Simulation summary

crystal	space group	case	theory	remark	result
Au2SrGe2	P4/nmm	(110)-oriented surface, film 8.9 angstroms in thickness	HSE12s	-	work function 3.92 eV
Ba2YMoO6	Fm-3m	La substituting for Y, 1 in 4	PBEsol	-	ΔE_sub 1.46 eV
CuPt2SrSi2	P-3m1	Pb_Si center, 1 in every 8 substituted	HISS	-	electronic DOS in a window of about ±0.4 eV centered on the Fermi energy 0.241 states/eV per atom
AuCuCs2I6	I4/mmm	neutral V_I center (6-fold site), calculated in a cell of 30 atoms	HSE06	-	computed largest energy gap near the Fermi level 1.746 eV; computed gap between the highest occupied and lowest unoccupied levels 0.928 eV; total spin moment per cell 1 μB; max. atomic spin moment ms 0.311 μB
Al4ScN5	Imm2	-	BEEF-vdW	-	volume 11.4 Å³/atom
Ge3Si	P21/m	(010)-oriented surface, slab thickness 11.8 Å, H-passivated	LDA	-	electron affinity (EA) 3.68 eV
MnTaTi4	C2/m	-	PBEsol	-	formation enthalpy -0.09 eV per atom
CrBaS2	P4/nmm	Al_Cr center, 1 in every 8 substituted	PBEsol	doubtful: the moment doesn't fit the electron count, so bands are partly filled on this k-mesh	total spin moment per cell 3.222 μB; max. atomic spin moment ms 3.186 μB